{"formula": "rhombohedral CoHPO4·H2O", "sg": "R-3", "xc": "r2SCAN+U", "shortest H–O bond length [Å]": 0.98, "shortest P–O bond length [Å]": 1.52, "shortest Co–O bond length [Å]": 2.05}